r2SCAN+U+rVV10 predicts that a (21-30) slab of NiCsCl3 [#194] (top layer Cl, then Cl, Cs and Cl, from the bulk band edges) has an electron affinity of 3.59 eV.